First-principles data

compound  symmetry  system  theory  result
orthorhombic GaCrF5  Immm  -  r2SCAN+U  conduction-band effective mass 1.50 m_0
tetragonal La4FeBi2  I4/mmm  -  r2SCAN+rVV10  modulus of rigidity 28.9 GPa; modulus of elasticity 73.7 GPa; ν 0.27; density 7.80 g/cm³; bulk modulus under hydrostatic loading 54.4 GPa; A_U 0.26
tetragonal CrRh5Ir2  I4/mmm  -  DFT-r2SCAN  Fermi-level DOS including spin-orbit effects 0.94 per eV per atom; SOC-corrected cohesive energy 5.40 eV per atom
tetragonal Y4Mg3Ru  P4/mmm  99Ru Mössbauer effect  DFT-r2SCAN  Ru Mössbauer isomer shift with respect to ruthenium metal -0.11 mm/s; electric quadrupole interaction parameter eQV_zz for ruthenium 0.05 mm/s; EFG tensor eigenvalue V_zz for Ru 0.70 ×10²¹ V/m²; asymmetry parameter of the electric field gradient at Ru 0.00
tetragonal Dy2InGe2  P4/mbm  -  DFT-r2SCAN  ΔE_f -0.8 eV per atom
KHg3F7  C2/m  -  DFT-HSE06  theoretical bandgap 2.9 eV
monoclinic Zr4FeCoAs2  Pm  -  DFT-r2SCAN  average volume per atom 18 Å³ per atom
orthorhombic KInMo2O8  Pnma  -  DFT-r2SCAN  average QTAIM atomic volume of K 20.7 Å3; average QTAIM atomic volume of In 11.4 Å3; average QTAIM atomic volume of Mo 10.9 Å3; average QTAIM atomic volume of O 16.9 Å3
tetragonal Y5ZnTe4  I4/m  -  r2SCAN+rVV10  elastic tensor component C16 17.2 GPa
Pd3In  Pm-3m  -  DFT-r2SCAN  unscreened Drude ħω_p 5.42 eV; plasmonic quality factor −ε_1/ε_2 at 633 nm 0.47; solar absorptance of an opaque sample 36 %; visible transmittance T_vis at a film thickness of 10 nm 21 %; average interband ε₂ between 800 and 2500 nm 25
Hf4GeC2S  P-6m2  -  DFT-r2SCAN  ΔE_f -1.2 eV per atom
VF2  P42/mnm  -  r2SCAN+U  average Bader charge of V 1.63 e; average Bader charge of F -0.82 e
monoclinic ordered CeTa0.5Nb0.5N3  P21/c  -  r2SCAN shifted to the HSE06 gap  theoretical E_onset − E_g 0.11 eV; threshold energy for direct absorption of 10 per micrometer 1.68 eV; direct optical absorption coefficient α at λ = 589 nm 45 per μm; ideal PCE at 0.5 μm absorber thickness (direct transitions only) 27.9 %
tetragonal K2NpS4  I4/mmm  -  r2SCAN+rVV10 shifted to the HSE06 gap  ordinary index n_o at 589 nm (E ⊥ c) 1.75; refractive index for 589 nm light polarised parallel to the c-axis 2.65
cubic Ca3PI3  I4132  -  r2SCAN+rVV10  B/G 1.42; P-wave velocity V_P 3.73 km s⁻¹; transverse wave speed c_T 2.25 km s⁻¹; average sound speed v_avg 2.49 km s⁻¹; Debye temperature 231 K; κ_L,min 0.45 W/m·K
trigonal NaTlMoCl6  P-31c  -  r2SCAN+U+rVV10  m_n* parallel to the (001) plane 4.7 m_0